Calculated properties

SiC7 in P-43m by PBE+D3(BJ) => average volume per atom 6.8 Å³ per atom